compound, theory, result
TaSb₂(001) (C2/m) grown on Bi₂SiO₅(100) (Cmc2₁), r2SCAN+rVV10, closest atomic contact across the interface 1.79 Å; interface dipole barrier -0.226 eV
"Al₂O₃(01-12) (R-3c) grown on SiO₂(10-11) (P3₂21), coincidence cell 2", r2SCAN+rVV10, closest atomic contact across the interface 1.62 Å